Simulation summary

At the HSE06 (relaxed in HSE06) level, O_i in a-InGaZnO$_4$ (quench rate 270 K/ps) (at a site where it rests at charge 0 as a peroxide ion, with O bonded to In at 2.16 Å, In at 2.19 Å, Zn at 2.37 Å, and O bonded to Zn at 1.96 Å, Zn at 2.06 Å) (remark: a learned potential made the glass; not checked against measurements, and a related check on crystals missed; one site in one model; a lower form of another sort isn't counted) shows an effective correlation energy U of -0.93 eV.
At the TASK level, interstitial C near the interface of SiO2 on the polar faces of 4H-SiC (3.3 Å into the amorphous SiO2 from interface 1, the Si face, (0001), of 4H-SiC against SiO2, bonded to 1 O + 1 Si at charge +2, bonded to 1 O + 2 Si at charge -2) (remark: one site in one model; includes a wider rearrangement of the stack; the same calculation in HSE06 missed its lab check) shows an effective correlation energy U_eff at charge state +1 of 0.69 eV, an effective correlation energy U_eff at charge state 0 of 1.99 eV and an effective correlation energy U_eff at charge state -1 of 1.45 eV.
At the TASK level, a Si monovacancy near the SiO$_2$/Si(001) interface (model 3) (8.8 Å into the Si from interface 2, at a site bonded to 4 Si) (remark: one site in one model; the defect moves or rebonds away from this site; the same calculation in HSE06 missed its lab check) shows an effective correlation energy U_eff at charge state 0 of 0.70 eV.